Simulation summary

1. Ba2AuAg3Sn4 in P-4m2: PBEsol (remark: doubtful: it relaxed to a cell whose proportions differ from the given one's by over 8%) DOS within ~0.4 eV of E_F 0.477 states/eV per atom
2. hexagonal Bi2Ge3O9 in #176, point defect Sr_Bi, sublattice concentration 1/4: DSH calculated width of the largest electronic gap close to E_F 3.468 eV, total magnetization of the cell 1 Bohr magnetons, maximum local spin moment 0.219 Bohr magnetons
3. orthorhombic TiTa2Mo(010) in #71, film thickness 6.9 Å: HSE06 DOS within ~0.2 eV of E_F 0.882 states/eV per atom
4. beta-B3Si, point defect B_i⁰, B-rich environment, 32 atoms per supercell: r²SCAN E_f 3.65 eV
5. Ti2Ni3CuAl2 in P3m1, Ag substituting for Ni (next to 3 Al, 1 Cu, 3 Ni and 4 Ti), 1 in 12: PET-OMat-S (machine-learned potential) ΔE_sub 1.41 eV
6. rhombohedral CsRb2Ag3Bi2 in #166, point defect Pt_Ag, sublattice concentration 1/12: HSE06 ΔE_sub 0.57 eV
7. Ti2Co7, thin (001)-oriented layer, ~12 Å thick, outermost Co replaced by Ir: PBEsol calculated bandgap energy 0.00 eV
8. MgV4S8 in F-43m, Te substituting for S (4-fold site), 1 in 32: CAM-B3LYP calculated width of the largest electronic gap close to E_F 3.163 eV, calculated HOMO-LUMO energy gap ΔE_HL 3.163 eV, total magnetization of the cell 24 Bohr magnetons, maximum local spin moment 1.838 Bohr magnetons
9. tetragonal Mg2In9Bi in #123, point defect Ca_Mg, sublattice concentration 1/4: r²SCAN ΔV/V (per-atom volumes) 1.542 %
10. orthorhombic Nb5Ni in #65: r²SCAN unit cell dimension a 4.573 Å, b-axis lattice constant 13.31 Å, unit-cell edge length c 3.305 Å, density 8.641 g cm⁻³, mean NN distance 2.723 Å, min. internuclear distance 2.721 Å
11. Y4N2STe2 in C2/m: r2SCAN+D3(BJ) hole effective mass (harmonic mean over directions) 0.379 m_0
12. rhombohedral Sc4Au2AgGa(11-20) in #166, film thickness 7.1 Å: PET-OMat-S (machine-learned potential) surface energy γ 1.05 J/m^2